Task: estimate the optB88-vdW result for Ag substituting for Sr in Sr2Cu3O5 (space group Cmmm) (1 in 8) (remark: doubtful: it includes the strain energy of another functional's geometry).
Answer: substitution energy 6.9 eV

Q: What does rVV10 give for a neutral Pd antisite on the Sn site (site 2 of 3) in Cu3PdSn4Sr2 (space group P-4m2) (30-atom cell, μi = μi(pure element)) (remark: doubtful: it includes the strain energy of another functional's geometry)?
A: The ΔEf is -0.3 eV.